Calculated properties

Crystal; Symmetry; System; Method; Remark; Result
Co3RuZr2; R-3m, #166; -; HSE06; doubtful: the cells may be in different spin or electronic states, so their differences needn't come from the stated change; density of states within about 0.2 eV of the Fermi level 0.641 states/eV per atom
SnTiTe; P4/nmm, #129; -; HSE06; -; density of states within about 0.2 eV of the Fermi level 0.279 states/eV per atom
Ge3S2SeTe3; R3, #146; on the lattice of Hf3S2SeTe3; mBEEF; -; density of states within about 0.2 eV of the Fermi level 0.588 states/eV per atom
SnZr4C2As; P-6m2, #187; -; HSE03; doubtful: the average over energy may be far from the value at the Fermi level itself, and can even change the other way; density of states within about 0.2 eV of the Fermi level 0.250 states/eV per atom
Ir2CuAl; Fm-3m; -; OFR2; -; "density of states within about 0.2 eV of the Fermi level 0.940 states/eV per atom; mean Fermi velocity 3.893 10⁵ m/s"
AsAlNP; P2221, #17; -; WC; -; density of states within about 0.2 eV of the Fermi level 0.114 states/eV per atom
InHfS; P4/nmm, #129; -; rev-vdW-DF2; -; density of states within about 0.2 eV of the Fermi level 0.385 states/eV per atom
ZrScGe4; F-43m, #216; -; r²SCAN+SOC; -; density of states within about 0.2 eV of the Fermi level 0.813 states/eV per atom
Ti3W5; Im-3m; -; PBEsol; -; "density of states within about 0.2 eV of the Fermi level 1.252 states/eV per atom; shear modulus (Hill average) 64.39 GPa; Young's modulus (Hill average) 176.9 GPa; elastic constant C11 321.9 GPa; elastic constant C12 189.8 GPa; elastic constant C44 63.31 GPa"
Sn2Sc6O; Fm-3m, #225; -; MGGAC; -; density of states within about 0.2 eV of the Fermi level 1.267 states/eV per atom
LaIrAu; P-6m2; -; BLYP; -; "density of states within about 0.2 eV of the Fermi level 0.974 states/eV per atom; mean Fermi velocity 2.498 10⁵ m/s"
Hf2Mn3Ir; R-3m; -; HSEsol; not the ground state; "density of states within about 0.2 eV of the Fermi level 0.353 states/eV per atom; spin polarisation near the Fermi level 8.09 %; largest spin moment on one atom 3.670 μB"
Ir; I4/mmm; -; HISS; -; "density of states within about 0.2 eV of the Fermi level 0.542 states/eV per atom; mean Fermi velocity 12.35 10⁵ m/s"
L12 CrNi3; Pm-3m; +2% uniaxial strain along [001]; WC; -; "density of states within about 0.2 eV of the Fermi level 1.182 states/eV per atom; mean Fermi velocity 2.050 10⁵ m/s; spin polarisation near the Fermi level 77.34 %; largest spin moment on one atom 2.299 μB"
IrV8; I4/mmm, #139; -; rev-vdW-DF2; -; density of states within about 0.2 eV of the Fermi level 1.115 states/eV per atom
Cu5Ge; Cmmm; -; HSE06; -; density of states within about 0.2 eV of the Fermi level 0.237 states/eV per atom